Computed values

α-cristobalite SiO2(101) surface with 4.9 single silanol groups/nm², reaction Ta-O-H* + ZnEt2 → Ta-O-ZnEt* + C2H6 (next cycle's ligand exchange; following O-H* + TaCl5 → O-TaCl4* + HCl and then O-TaCl4* + H2O → O-TaCl3(OH)* + HCl and then O-TaCl3(OH)* + H2O → O-TaCl2(OH)2* + HCl and then O-TaCl2(OH)2* + H2O → O-TaCl(OH)3* + HCl and then O-TaCl(OH)3* + H2O → O-Ta(OH)4* + HCl; the grafted Ta is bonded to one O and one OH of the surface), periodic cell with a 1.63 nm² cross section / rev-vdW-DF2//r²SCAN+rVV10 (remark: not checked against measurements) / adsorption energy before reaction (negative if bound): -0.61 eV / reaction energy (from the separated reactants to the separated products): -1.51 eV / reaction energy (from the separated reactants to the adsorbed products, before desorption): -1.62 eV / desorption energy of the gaseous product: 0.11 eV
bare Si(111), with adatoms and rest atoms (2×2), etch step PF3(g) → F (on 1 Si) + PF2 (on 1 Si), with the surface's Si-Si and Si-Si parted, and Si-Si formed (PF3 breaking its P-F bond), 1.54 nm² cell / r²SCAN+rVV10 (remark: not checked against measurements) / adsorption energy before reaction (negative if bound): -0.35 eV / reaction energy (from the separated reactants to the product): -1.82 eV / energy of the same dissociation (from the separated reactants to its lowest product found, which may be bonded otherwise than in the equation): -2.08 eV
Cl/Ge(001)-(2×1), reaction PH3(g) + Cl* → PH2* + HCl(g) (exchange with a surface group; the two bonds swap partners) at a surface Ge atom, 2.56 nm² slab cell / ωB97M-V//r²SCAN+rVV10 (remark: not checked against measurements) / adsorption energy before reaction (negative if bound): -0.19 eV / reaction energy (from the separated reactants to the separated products): 0.09 eV / reaction energy (from the separated reactants to the adsorbed products, before desorption): -0.03 eV / desorption energy of the gaseous product: 0.12 eV